Calculations on platinum diffusion via vacancies in orthorhombic rhodium monosilicide [No. 62] (Rh-substitutional, in a pair with V_Rh, axes chosen so that c > a > b) with RPBE on r²SCAN geometries (remark: the same calculation in r2SCAN missed its lab check) yield an extrinsic diffusion activation energy (fixed vacancy concentration) of 2.54 eV.